First-principles data

Ti-site W at the coherently matched interface of TiSi2(001) (C54 structure) with SiO2(0001) (α-quartz, O termination), substituting on the most compressed Ti site, one solute atom per 0.59 nm², matched at 1:1 surface cells, rotated by 0.1°, SiO2 strained by -2.9% and -3.4%, with a the shortest axis and c the longest by DFT (r2SCAN) (remark: not checked against measurements; an idealized interface, with no sites tried inside the SiO2) → E_seg relative to a substitutional site in bulk TiSi2 (negative if bound) 1.86 eV